DFT results

formula, case, functional, remark, segregation energy from the film's middle (negative if favorable) [eV per Sc]
(100)-oriented freestanding β-Ga2O3 (C2/m) film 6 cation layers thick, "2×1 surface cell of 35 Å² with 1 Sc on Ga sites in the outermost cation layer, unterminated, Miller indices referred to a 12.2 × 3.0 × 5.8 Å cell", PBEsol on r2SCAN+rVV10 geometries, the same calculation in r2SCAN+rVV10 missed its lab check, -0.170